DFT results

Q: What does r2SCAN+D3(BJ) give for a (010)-oriented surface of monoclinic Sc3Hf2NbN6 (scandium hafnium niobium nitride) (C2/m) (14.1 Å thick film)?
A: The density of states within about 0.2 eV of the Fermi level is 0.425 states/eV per atom.

Q: What does PBEsol give for a (100) thin film of Ti2RuSi2 (titanium ruthenium silicide) (slab thickness of about 9 Å, indexed in the ordered cell, Ti atoms nearest the surface replaced with Hf)?
A: The density of states within about 0.2 eV of the Fermi level is 0.610 states/eV per atom.